Formula & Symmetry & Method & Bulk modulus B_0 [GPa] \\
\hline
SnTi4S10 & C2/m & PET-OMAD-S+D3(BJ) (machine-learned potential) & 54 \\
Al2Co2PtFeTi2 & P-4m2 & SevenNet-l3i5 (machine-learned potential) & 183 \\
Zn2Ni4RuCoC2 & I4/mmm & r2SCAN meta-GGA & 227 \\
Ga4Ru3Mn & P4/mmm & GGA-PBEsol & 191 \\